Calculated properties

| Crystal | System | Functional | Zero-point energy [eV] |
|---|---|---|---|
| gaseous Co(C2Me2)(CO)(NO) | name: (2-butyne)(carbonyl)(nitrosyl)cobalt | ωB97X-D3(BJ) | 2.792 |
| gaseous AlMe2(tBu) | name: (tert-butyl)dimethylaluminium | ωB97X-D3(BJ) | 5.230 |